{"compound": "As2Te2Se", "space_group": "R-3m", "system": "temperature: 600, bands: hse06, carriers: electrons, doping: 19", "method": "AMSET without the carriers' screening of phonons (r2SCAN's bands fitted to HSE06's, with spin-orbit coupling)", "share of polar phonons in the pure crystal's scattering of electrons at 600 K [%]": 89, "rate at which polar phonons scatter electrons in the pure crystal at 600 K [per ps]": 48.5, "Seebeck coefficient with 10¹⁹ electrons per cm³ at 600 K by AMSET [μV/K]": -227}
{"compound": "KZnGaSi3As2Se", "space_group": "P3m1, #156", "method": "r²SCAN", "formation energy [eV/atom]": -0.42}
{"compound": "CuAuGaAlTe4", "space_group": "I-4, #82", "method": "HSE", "calculated band gap [eV]": 1.18}
{"compound": "RbBaYWO6", "space_group": "F-43m, #216", "system": "temperature: 900, bands: hse06, carriers: electrons, doping: 19", "method": "phonons at Γ and the response to a field (r2SCAN)", "static permittivity, as AMSET was given it": 34.8, "polar phonon's effective energy [meV]": 67}
{"compound": "HfO2", "space_group": "Pbcn, #60", "method": "r²SCAN", "magnetic moment [μB/atom]": 0.00}
{"compound": "BaMgZn12", "space_group": "Fm-3c, #226", "method": "r²SCAN", "volume [Å³/atom]": 16.6}
{"compound": "Sb2TeSe2", "space_group": "R3m, #160", "method": "r2SCAN+rVV10", "formation energy [eV/atom]": -0.23}
{"compound": "cinnabar HgTe", "method": "r²SCAN", "energy above competing phases [meV/atom]": 35}